Calculated properties

According to GGA-PBEsol, a single adatom of Co on the Mo(110) substrate capped with one pseudomorphic Ag layer (remark: not checked against measurements; the clean slab's structure differs between functionals; the added element's arrangement is assumed) has a hopping diffusion barrier in the easiest direction of 0.341 eV and a barrier for exchange with a surface atom of 0.881 eV. According to r²SCAN+rVV10, an isolated Cu adatom on W(110) with 25% In in the top layer (remark: not checked against measurements; the added element's arrangement is assumed) has a hopping diffusion barrier in the easiest direction of 0.811 eV. According to RPBE, an isolated Cu adatom on Cu(100) with 0.25 ML of Au substituted into the surface layer (remark: not checked against measurements; the added element's arrangement is assumed) has a hopping diffusion barrier in the easiest direction of 0.522 eV and a barrier for exchange with a surface atom of 0.564 eV. According to RPBE, an individual Cu adatom on Ru(0001) in the presence of 0.25 ML of coadsorbed C (remark: not checked against measurements; the added element's arrangement is assumed) has a hopping diffusion barrier in the easiest direction of 0.207 eV. According to GGA-PBEsol, an isolated Cu adatom on Ta(110) with 25% Mg in the top layer (remark: not checked against measurements; the added element's arrangement is assumed) has a hopping diffusion barrier in the easiest direction of 0.802 eV. According to RPBE, a single Ru adatom on Co(0001) with Sn in a quarter of its top layer (remark: not checked against measurements; the added element's arrangement is assumed) has a hopping diffusion barrier in the easiest direction of 0.686 eV and a barrier for exchange with a surface atom of 1.280 eV.